clean Ru(0001), reaction Ru(EtCp)2 → C14H17Ru* + H* (by C-H scission; Ru(EtCp)2 = bis(ethylcyclopentadienyl)ruthenium) at a full inhibitor layer of pentanenitrile (bound by BuCN → C5H8N* + ½ H2; 2.5 per nm²), 1.57 nm² surface unit cell; r2SCAN+rVV10 (remark: an unconfirmed saddle); Bader atomic charge of the Ru atom taking part in the reaction, at the transition state: 0.11 e; Bader atomic charge of the C atom taking part in the reaction, at the transition state: -0.24 e; Bader atomic charge of the H atom taking part in the reaction, at the transition state: -0.01 e